crystal	case	method	remark	E_vac − E_VBM [eV]
Ga1 Nb1 S2 Se2	isolated sheet	HSE06@PBE	doubtful	5.83